Computed values

compound  symmetry  system  method  remark  result
Fe13Ge3  Pm-3m  Cr substituting for Fe (site 4 of 4), 7.69% Cr  DFT-r2SCAN  doubtful  density of states within about 0.4 eV of the Fermi level 0.659 states/eV per atom; spin polarisation near the Fermi level -32.04 %; net spin moment of the cell 25.38 μB; largest spin moment on one atom 2.747 μB
Pt2 Sn1 Sr5  I4/mcm  Ca_Sr (3-fold site), 5% Ca substitution  DFT-PBEsol  -  density of states within about 0.4 eV of the Fermi level 0.548 states/eV per atom
Ag2 Co5 Ni3  P3m1  -  WC  -  density of states within about 0.4 eV of the Fermi level 1.004 states/eV per atom; spin polarisation near the Fermi level -64.98 %; largest spin moment on one atom 1.732 μB
Nb2C  Pnma  Pb substituting for Nb (site 2 of 2), 1 in 16  vdW-DF3-opt1  -  density of states within about 0.4 eV of the Fermi level 0.487 states/eV per atom
Co1 Cu1 Sn3  P6_3mc  -  DFT-r2SCAN  -  density of states within about 0.4 eV of the Fermi level 0.401 states/eV per atom; energy of mixing from Cu2Sn3 and Co2Sn3 in the P63/mmc structure -31.05 meV/atom
Ca1 Co4 La1  F-43m  -  r2SCAN+rVV10  -  density of states within about 0.4 eV of the Fermi level 0.994 states/eV per atom; spin polarisation near the Fermi level -68.81 %; largest spin moment on one atom 1.557 μB
N1 Zr2  I4_1/amd  -  DFT-r2SCAN  -  density of states within about 0.4 eV of the Fermi level 0.412 states/eV per atom
Mg1 O10 V4  Amm2  Cr_V (8-fold site), 25% Cr substitution  DFT-PBEsol  -  density of states within about 0.4 eV of the Fermi level 0.246 states/eV per atom; spin polarisation near the Fermi level 35.66 %; net spin moment of the cell 2.217 μB; largest spin moment on one atom 0.632 μB
Al2 La1 Si2  P-3m1  V_Si^0, calculated in a cell of 45 atoms  HSE12+SOC  -  density of states within about 0.4 eV of the Fermi level 0.305 states/eV per atom
Ag1 Ti2  I4/mmm  -  WC  -  density of states within about 0.4 eV of the Fermi level 0.827 states/eV per atom
As1 Ba4  I4/m  -  DFT-r2SCAN  -  density of states within about 0.4 eV of the Fermi level 0.884 states/eV per atom
Hf1 Ir1 Rh1 Sn1  I-4m2  V_Sn^0, calculated in a cell of 32 atoms  DFT-r2SCAN  doubtful  density of states within about 0.4 eV of the Fermi level 0.307 states/eV per atom
Pd3 Pt12 Ru1  P4/mmm  -  DFT-HSE06  -  density of states within about 0.4 eV of the Fermi level 1.062 states/eV per atom
Au6 Ca1 Zn6  P6/mmm  Au_Zn^0, calculated in a cell of 39 atoms  SG4  -  density of states within about 0.4 eV of the Fermi level 0.326 states/eV per atom
Al8 Nb1  C2/m  near pair  LAK  -  density of states within about 0.4 eV of the Fermi level 0.429 states/eV per atom
As1 Pd5 V1  P4/mmm  P_As, 1 in every 4 substituted  HSE03  doubtful: the cells may be in different spin or electronic states, so their differences needn't come from the stated change  density of states within about 0.4 eV of the Fermi level 0.296 states/eV per atom; spin polarisation near the Fermi level 40.22 %; net spin moment of the cell 8.81 μB; largest spin moment on one atom 2.188 μB
Ge2 Ir1  Fm-3m  -  rev-vdW-DF2  -  density of states within about 0.4 eV of the Fermi level 0.469 states/eV per atom
tetragonal Rh2CoSb  -  Ni_Co, 1 in every 8 substituted  DFT-PBEsol  -  density of states within about 0.4 eV of the Fermi level 0.828 states/eV per atom; spin polarisation near the Fermi level -39.93 %; net spin moment of the cell 15.02 μB; largest spin moment on one atom 1.637 μB
O1 Zn1 Zr2  Cmcm  -  DFT-r2SCAN  -  density of states within about 0.4 eV of the Fermi level 0.482 states/eV per atom; shear modulus (Hill average) 73.61 GPa; Young's modulus (Hill average) 189.4 GPa; Poisson's ratio (Hill average) 0.287; longitudinal speed of sound in a polycrystal 5.884 km/s; transverse speed of sound in a polycrystal 3.218 km/s
Cr7 Mo6  R-3m  Ta_Mo (8-fold site), 1 in every 24 substituted  DFT-r2SCAN  -  density of states within about 0.4 eV of the Fermi level 1.038 states/eV per atom
Ga3 Mg10 Zn3  P-62m  -  SCAN  -  density of states within about 0.4 eV of the Fermi level 0.351 states/eV per atom
α-nickel(II) sulfide  -  with -1.5% equibiaxial strain applied parallel to (0001)  AM05  -  density of states within about 0.4 eV of the Fermi level 0.688 states/eV per atom
BaRhPtIn2  P4/nmm  neutral Rh vacancy, 30-atom cell  DFT-HSE06  -  density of states within about 0.4 eV of the Fermi level 0.432 states/eV per atom
SnSi5C4Ge2  Pm  neutral Si vacancy (site 3 of 5), 24-atom cell  DFT (LDA)  -  density of states within about 0.4 eV of the Fermi level 0.132 states/eV per atom